LaCu2Si2 [I4/mmm] / r²SCAN+SOC + Boltzmann transport (remark: the same calculation in r2SCAN missed its lab check) / electron mean free path at 295 K, as ρλ over the phonon-limited resistivity (along a) 12.5 nm / electron mean free path at 295 K, as ρλ over the phonon-limited resistivity (along c) 11.0 nm / current-weighted electron mean free path at 295 K (along a) 13.3 nm / current-weighted electron mean free path at 295 K (along c) 12.0 nm
AlN, layered hexagonal, buckling suppressed by constraint, cation-site dopants Ca (16.7%) and Si (16.7%), Al32Ca8Si8N48 SQS supercell, one configuration, coherent with wurtzite (0001) at -2% biaxial strain / r²SCAN+rVV10 / mean Bader charge of Al 2.48 e / mean Bader charge of Ca 1.41 e / mean Bader charge of Si 3.13 e / mean Bader charge of N -2.41 e
Sb [R-3m], mode I cleavage on (01-12), A7 structure, cleaved between atomic layers separated by 2.92 Å / r2SCAN meta-GGA / traction (at a rigid opening of 1.05 Å) 4.94 GPa / traction (at a rigid opening of 1.4 Å) 3.18 GPa / traction (at a rigid opening of 1.9 Å) 1.53 GPa / traction (at a rigid opening of 2.6 Å) 0.52 GPa / traction (at a rigid opening of 3.6 Å) 0.07 GPa
perovskite KNbO3, (111) film at 0% biaxial strain, space group R3m, pseudocubic axes a ≤ b ≤ c, single domain at 0 K and fixed strain / DFT-LDA (remark: the same calculation in r2SCAN+rVV10 missed its lab check; functionals give different space groups; seems to include a switch that may be irreversible; the cell is polar, so this may be a frozen ferroelectric's response; r2SCAN+rVV10 missed a lab check of how strain shifts anatase's soft mode) / polarization induced by 1 MV/cm (normal to the film, in the softer sense) 25.57 μC/cm² / energy density stored at 1 MV/cm (normal to the film, in the softer sense) 2.17 J/cm³
corundum (Al2O3), H–Ga complex (H_i–Ga_Al), M_tot = 0 μ_B at q = +1, M_tot = 1 μ_B at q = 0, metastable state at q = +1 / r2SCAN meta-GGA (remark: one charge is never the lowest (negative U); from an extrapolated curve; such values missed their lab check) / relaxation energy (charge 0, from the geometry of charge +1) 4.03 eV
gaseous RuO2F2, name: difluorodioxoruthenium / G0W0@ωB97X-D3(BJ)//ωB97X-D3(BJ) (remark: not checked against measurements) / binding energy of occupied level 13 (counted from the highest, with levels of like energy grouped) 31.2 eV / binding energy of occupied level 14 (counted from the highest, with levels of like energy grouped) 36.1 eV
Si substituting for Hf at the (100) twin boundary in monoclinic HfO2, charge 0, one solute atom per 1.10 nm² / DFT (PBEsol) (remark: not checked against measurements) / segregation energy from a substitutional site in bulk HfO2 (negative if bound) (most stable site) 0.10 eV
gas-phase protolysis Si(CH3)3(N(CH3)2) + HBr → SiBr(CH3)2(N(CH3)2) + CH4 / ωB97M-V//ωB97X-D3(BJ) / reaction enthalpy at 298 K -119.6 kJ/mol / Gibbs energy of reaction at 100 °C and 1 bar -115.5 kJ/mol / Gibbs energy of reaction at 200 °C and 1 bar -114.1 kJ/mol / Gibbs energy of reaction at 300 °C and 1 bar -112.4 kJ/mol / Gibbs energy of reaction at 400 °C and 1 bar -110.6 kJ/mol
diamond(100)-(2×1), with one H on each dimer atom, after replacing 4.0 H per nm² by Cl, lateral cell area of 1.01 nm² / HSE06//r²SCAN+rVV10 (remark: r2SCAN+rVV10 missed its lab check on level shifts) / shift of the vacuum level from the unmodified surface (against the potential deep in the slab) 1.46 eV
Al2O3 on 4H-SiC(0001), O vacancy (charge 0; 2.9 Å into the amorphous Al2O3 from the interface at the Si face (0001) of 4H-SiC; nearest its centre are Al at 1.6 Å, Al at 1.7 Å and Al at 2.2 Å) in a stack / PBEsol on HSE06 geometries (remark: atoms' shifts narrowly missed their lab check; one small model of the interface) / initial-state O 1s binding-energy shift caused by the defect (one atom 2.6 Å from the defect's centre) -0.01 eV / initial-state O 1s binding-energy shift caused by the defect (mean over 2 atoms 2.7 Å from the defect's centre) -0.07 eV / initial-state O 1s binding-energy shift caused by the defect (one atom 2.8 Å from the defect's centre) -0.17 eV / initial-state Al 2p binding-energy shift caused by the defect (one atom 2.9 Å from the defect's centre) -0.02 eV / initial-state O 1s binding-energy shift caused by the defect (one atom 2.9 Å from the defect's centre) -0.22 eV / initial-state O 1s binding-energy shift caused by the defect (one atom 3.0 Å from the defect's centre) 0.16 eV
non-crystalline In-Ga oxide of metal composition In:Ga = 1:2, O atom (bonded to 2 In and 1 Ga; 2.85 Å from the defect) at an O vacancy with one H 2.3 Å away (charge -1; as H on metal; the missing O was bonded to 1 In and 3 Ga; the metals nearest to the vacant site are Ga at 1.6 Å, Ga at 1.7 Å, Ga at 2.3 Å, In at 2.7 Å and Ga at 3.3 Å) / r2SCAN meta-GGA (remark: such values missed their lab check; a learned potential made the glass; metals trap two of the electrons, and in HSE06 such forms are almost never as stable as charge +1) / quadrupole coupling C_Q of ¹⁷O 4.99 MHz / field-gradient asymmetry η 0.11
α-quartz SiO2 [P3221], Na–B complex (Na_i–B_Si), charge -1, spin 1/2, about C1 symmetry, nucleus: B with 4 O at 1.44 to 1.51 Å, part of the defect, 5.3 Å from the atom with the most spin / DD-PBE0 on HSE06 geometries (remark: this charge is never the stable one) / isotropic ¹¹B hyperfine coupling a 0.02 MHz / axial ¹¹B hyperfine coupling b (A∥ = a + 2b) 0.15 MHz / quadrupole coupling eQVzz/h of ¹¹B -0.73 MHz / net spin on the atom (in its Voronoi cell) 0.000 electrons
first reaction intermediate in the H3O⁺-assisted hydrolytic scission of the Ge–O linkage of Ge(OH)–OGeOH (modelling GeO) in water, 3 further explicit waters, etchant at 1 mol/L, associative path; at this point: adduct / B3LYP-D4/C-PCM / Ge-O distance (bond to the leaving group) 1.859 Å
adsorbed (CH3)2NNH2 splitting into adsorbed N(CH3)2 and NH2 on Mo(110) predosed with 2.3 (EtCp) per nm², simulation cell of 1.75 nm² in the surface plane / harmonic transition-state theory on rev-vdW-DF2 (remark: this method missed its lab check on clean surfaces' barriers; may be too fast, as any rise to the separated fragments isn't counted) / log10 of the forward rate constant in s⁻¹ (200 °C) 8.8 / log10 of the forward rate constant in s⁻¹ (300 °C) 9.4 / log10 of the forward rate constant in s⁻¹ (400 °C) 9.9
CoF2(110) facet, reaction Co(hfac)2* → Co vacancy + Co(hfac)2(g) at a top Co atom (originally bonded to 5 F), lateral cell area of 1.25 nm² / HSE06-D3(BJ)//r²SCAN+rVV10 (remark: not checked against measurements; another spin state is close in energy) / desorption energy of the etch product 2.40 eV
pristine (0001) facet of h-La2O3, reaction LaCl3(py)* + 3 H* (on O) → La vacancy holding 3 H + LaCl3(py)(g) (py = pyridine) at a top La atom (originally bonded to 6 O), lateral cell area of 1.20 nm² / RPBE//r²SCAN+rVV10 (remark: not checked against measurements; a state may be metastable) / desorption energy of the etch product 0.85 eV
monoclinic ZrO2, Se-for-O substitution (Se_O), charge +1, spin 1/2, on the O site with 3 Zr at a mean 2.09 Å, about C1 symmetry, nucleus: O with 3 Zr at 2.06 to 2.27 Å, 2.42 Å from the atom with the most spin / HSE06 hybrid DFT (remark: this charge is never the stable one) / isotropic ¹⁷O hyperfine coupling a -48.2 MHz / axial ¹⁷O hyperfine coupling b (A∥ = a + 2b) -36.9 MHz / quadrupole coupling eQVzz/h of ¹⁷O -2.18 MHz / field-gradient asymmetry η 0.42 / net spin on the atom (in its Voronoi cell) 0.222 electrons / net s spin on the atom (in its PAW sphere) 0.007 electrons
clean Rh(111), C atom (in C8H13Pt; bonded to H, 2 C and Pt; one of 4 alike) of the adsorbed product of the step Pt(MeCp)Me3 → Pt(MeCp)Me2* + Me*, coverage 1.01 × 10¹⁴ cm⁻² / r²SCAN+rVV10 (remark: the product may have lower forms) / bond length C-H 1.08 Å / shortest bond length C-C 1.42 Å / longest bond length C-C 1.43 Å / bond length C-Pt 2.30 Å / height above the adsorbate-free surface's top heavy atom 5.5 Å
reaction HI* → H* + I* on Si-terminated IrSi(011) (axes b < a < c) precovered with 8.9 I per nm², simulation cell of 1.57 nm² in the surface plane / rev-vdW-DF2 (remark: not checked against measurements; the layer rearranges into a higher form than its reference, and a lower one may exist) / reaction energy (each species adsorbed separately) -0.09 eV
H/Si(001)-(2×1), band of the Ge-B stretch of BH2 bonded to Ge and Si (mixed with the twist of BH2 bonded to Ge and Si; one mode per cell) at the reacting site after the step BH3(g) + H* → BH2* + H2(g) (at a surface Ge atom next to Si), lateral cell size 2.4 nm² / r²SCAN+rVV10 (remark: the product may have lower forms) / mean length of the stretching bonds 1.967 Å / Cartesian force constant between the bond's two atoms (along the bond) 13.4 eV/Å² / share of the named motion in the band 41 %
SiClI3(ads) → SiClI2(ads) + I(ads) on CoSi2(110) with mixed Co/Si termination / harmonic transition-state theory on r²SCAN+rVV10//rev-vdW-DF2 (remark: the same calculation in rev-vdW-DF2 missed its lab check on barriers) / log10 of the forward rate constant in s⁻¹ (200 °C) 10.9 / log10 of the forward rate constant in s⁻¹ (300 °C) 11.3 / log10 of the forward rate constant in s⁻¹ (400 °C) 11.6 / log10 of the backward rate constant in s⁻¹ (300 °C, per site at unit coverages) -3.9 / log10 of the reaction probability per collision from the gas (300 °C) 0.0
B1 MgO, H–N complex (H_i–N_O), charge -1, spin 1/2, about Cs symmetry, nucleus: H with 4 Mg at 1.85 to 1.88 Å and 4 O at 1.91 to 1.98 Å, part of the defect and with the most spin / PBEsol on HSE06 geometries (remark: this charge is never the stable one) / isotropic ¹H hyperfine coupling a 1043 MHz / axial ¹H hyperfine coupling b (A∥ = a + 2b) 1.37 MHz / net spin on the atom (in its Voronoi cell) 0.456 electrons
near-interface arsenic vacancy in the Al2O3/In-terminated InAs(001) stack, 8.2 Å into the InAs from interface 2, the lower cation-terminated (001) face of InAs against Al2O3, at a site bonded to 4 In / r2SCAN meta-GGA (remark: one site in one model; one charge is only metastable; a charge may be bound only by the small cell; the same calculation in HSE06 missed its lab check) / transition level above valence band of InAs (-1/-2) 1.01 eV
gaseous Fe(C13H19)2 (C13H19 has SMILES C=C(C)[CH-]C1=CCC2CC1C2(C)C), of the crystal in space group P21, Z = 2 (primitive cell) / rev-vdW-DF2 / dipole moment 0.34 D / mean Fe-C bond length 2.098 Å